Simulation summary

## Al₄PAs₂Sb (I-42m, #121), Ga_Al, 1-in-16 replacement
DSH results
calculated width of the largest electronic gap close to EF: 1.935 eV
calculated E_LUMO − E_HOMO: 1.935 eV

## MgWPt2 (P4/mmm), Pb substituting for Mg, 1 in 8
DFT-PBEsol results
remark: doubtful
substitution energy: 1.90 eV

## Rh5NiIn6 (P2/m), neutral Ni-on-In antisite (next to 6 In, 2 Ni and 6 Rh), 24-atom cell
DFT (r2SCAN) results
average nearest-neighbor outward relaxation at the defect site: -0.048 angstrom
greatest distance moved by any host atom: 0.086 angstrom

## Ru₆ZrSc₅ (C2/m, #12), Ti_Sc (site 3 of 3), 1-in-10 replacement
hybrid DFT (HSE06) results
substitution energy: -0.50 eV

## Zn₂Mg₂S₃Te (Cm, #8), (010)-oriented surface, 4.0 Å thick film
DFT (r2SCAN) results
CBM depth below vacuum: 2.86 eV

## Pt₂Co₃Fe₃ (Fmmm, #69)
DFT (r2SCAN) results
remark: doubtful: it relaxed to a cell whose proportions differ from the given one's by over 8%
ΔHf: -0.19 eV per atom

## InGaAl3Sb5 (Cm), (010) surface, 6.6 Å film
hybrid DFT (HSE06) results
CBM depth below vacuum: 4.56 eV

## α-cristobalite GeO₂ (P4₁2₁2, #92), V_Ge⁰, O-rich environment, 24 atoms per supercell
DFT (LDA) results
remark: doubtful: it includes the strain energy of another functional's geometry
ΔEf: 6.22 eV

## Cs₂As₃ (Fmmm, #69), Asᵢ⁰, calculated in a cell of 30 atoms
DFT (LDA) results
remark: doubtful
total magnetization of the cell: 0.077 μB
largest local spin magnetic moment μ_spin: 0.020 μB

## GaFe₅V₄ (P4/mmm, #123), (110)-oriented surface, 4.0 Å thick film
PBEsol+DMFT results
maximum long-time d-shell magnetic moment in the paramagnetic phase: 0.579 μB
largest instantaneous d-shell magnetic moment: 1.914 μB
quasiparticle mass enhancement: 1.521

## CuRu₆Ta₅ (Immm, #71), (001)-oriented surface, 19.7 Å thick film
DFT (r2SCAN) results
work function Φ: 4.87 eV

## YSc3C2S2 (P3m1), neutral C-on-S antisite (next to 6 Sc), 32-atom cell, from the pure elements
hybrid DFT (HSE06) results
remark: doubtful: it includes the strain energy of another functional's geometry
ΔEf: 7.06 eV